Computed values

SrCoO₆Br (space group P312, no. 149) by MS2 => effective mass of electrons 1.17 mₑ